| formula | case | functional | remark | ¹¹⁵In NQCC (C_Q) [MHz] | η (EFG) |
|---|---|---|---|---|---|
| a-InGaZnO4 (cooling rate 270 K/ps) | In atom (neighbours O at 2.02, 2.03, 2.04 and 2.06 Å; nearest metal In at 3.14 Å; 2.27 Å from the defect) at an O vacancy (charge +2; the missing O was bonded to 2 In, 1 Ga and 1 Zn; nearest metals In at 2.3 Å, Zn at 2.5 Å, In at 3.0 Å, Ga at 3.3 Å and Ga at 3.4 Å) | HSE06 on r2SCAN geometries | such values missed their lab check, which had only other elements; a learned potential made the glass; includes a lasting rearrangement of the glass; the sign means little, as η is near 1 | 328 | 0.92 |